Computed values

RPBE//rev-vdW-DF2 run on the reaction Mo(cyclo[CCHCHCHCH])(CO)2(NO)* → Mo(CO)2(NO)* + cyclo[CCHCHCHCH]* on Mo(321) (remark: this method puts whole depositions too far uphill) finished: reaction energy E_rxn, non-interacting separate adsorbates = -0.73 eV